Computed values

RhMnNi2Se8 [C2/m], at a pressure of 2 GPa
functional: rVV10
remark: not the ground state
DOS near E_F (about ±0.4 eV): 0.478 states/eV per atom
near-E_F spin polarization: -9.17 %
highest spin magnetic moment among all atomic sites: 2.780 μ_B

Ti2SeS [P-3m1]
functional: HSE06
DOS near E_F (about ±0.4 eV): 0.455 states/eV per atom

C18H10F2N2O4 [P-1]
functional: rVV10
DOS near E_F (about ±0.4 eV): 0.091 states/eV per atom

Y4Si5Ge3 [C2], in the Y4Sn3Si5 lattice
functional: optPBE-vdW
DOS near E_F (about ±0.4 eV): 0.449 states/eV per atom